According to r2SCAN, MgZr$_4$Au$_5$ in P4/mmm, tetragonal has a mean Bader basin volume (Mg) of 5.7 Å³, a mean Bader basin volume (Zr) of 14.9 Å³ and a mean Bader basin volume (Au) of 25.6 Å³.